crystal  case  method  remark  result
ZnO (zinc oxide)  F_i, 1×10²⁰ cm⁻³ of defects in the -1 charge state, neglecting phonon-carrier scattering  r²SCAN + T-matrix and Boltzmann transport  this method missed its lab check on dopants that give free carriers; the defect's scattering is probably a little low  ⟨τph-def⁻¹⟩ at 1.5 THz (IFC perturbation only) 2.2 ns⁻¹; ⟨τph-def⁻¹⟩ at 2 THz (IFC perturbation only) 6.4 ns⁻¹; ⟨τph-def⁻¹⟩ at 3 THz (IFC perturbation only) 41 ns⁻¹; ⟨τph-def⁻¹⟩ at 4 THz (IFC perturbation only) 57 ns⁻¹
thiophene adsorbed on a free monolayer of MoS2  molecularly adsorbed at 0.72 per nm²  r²SCAN+rVV10  -  energy cost of deforming the surface to its adsorbed geometry 0.00 eV; energy cost of distorting the adsorbate from its free geometry to its adsorbed geometry 0.00 eV; interaction term of the adsorption energy, with adsorbate and surface in their deformed geometries -0.46 eV; change in nonlocal dispersion energy on adsorption -0.31 eV
the reaction CCCC* → 2 C2* on Rh(211)  -  r²SCAN+rVV10//rev-vdW-DF2  the same calculation in rev-vdW-DF2 missed its lab check; the slab's lower magnetic state isn't used  forward barrier Ea,fwd, referenced to the adsorbed reactant 0.70 eV
free pair of neutral phosphorus and tin atoms  lowest electronic state found, relative to the separated-atom limit  scalar-relativistic Hartree-Fock  not checked against measurements  potential energy of interaction with the atoms 1.2 Å apart 54.14 eV; potential energy of interaction with the atoms 1.3 Å apart 36.79 eV; potential energy of interaction with the atoms 1.4 Å apart 24.78 eV; potential energy of interaction with the atoms 1.5 Å apart 16.33 eV; potential energy of interaction with the atoms 1.6 Å apart 10.40 eV; potential energy of interaction with the atoms 1.8 Å apart 3.608 eV
the gas-phase reaction Ir(hfac)(C2H4)2 → Ir(C2H4)2 + hfac  hfac: hexafluoroacetylacetonato  ωB97M(2)//PBE0-D3(BJ)  not checked against measurements  BDE at 298 K 418.4 kJ/mol
low-density a-InGaZnO4 (ρ = 5.24 g/cm³)  O atom (bonded to 1 In and 2 Ga; 3.73 Å from the defect) at an O vacancy holding one H (charge -1; as H on metal; the missing O was bonded to 1 In and 2 Zn; nearest metals In at 1.7 Å, Zn at 1.8 Å, Zn at 1.9 Å, Zn at 2.5 Å and Zn at 3.2 Å)  LAK on r²SCAN geometries  such values missed their lab check; a learned potential made the glass; metals trap two of the electrons, and in HSE06 such forms are almost never as stable as charge +1  nuclear quadrupole coupling constant C_Q of ¹⁷O -4.88 MHz
Si(100)-(2×1), with one H on each dimer atom, then modified (added HCl: 3.4 per nm²)  recoil ejection of SiCl3 from the surface, kick along the outward normal to the group SiCl3 as a whole, which has 1 Si-Si bond to the surface and whose Si lies 1.19 Å below the highest atom, 1.18 nm² cell at 0 K  r²SCAN+rVV10 on r²SCAN geometries  the same calculation in r2SCAN missed its lab check on differences between elements' cohesive energies  ΔE for removal of neutral SiCl3 to infinity (all atoms frozen) 3.21 eV
MoSi2 film grown by thermal ALD from sequential MoO2Br2 and SiH3N(CH3)2 exposures, in that order, on Si-terminated tetragonal-phase MoSi2(112)  doses: 10 Pa for 2 s then 100 Pa for 10 s, with 5 s purges  a mean-field microkinetic model on rev-vdW-DF2 (worse than guessing on published processes)  this model missed its lab check; some by-products' volatility is assumed; saturation is unsure, as dense layers rebuild the surface; no growth of MoSi2, with solid SiO2 favoured; that may be false, as this functional puts deposition too far uphill; not yet steady  net Mo loading per cycle at T = 200 °C 0.00 atoms/nm²; net Si loading per cycle at T = 200 °C 0.024 atoms/nm²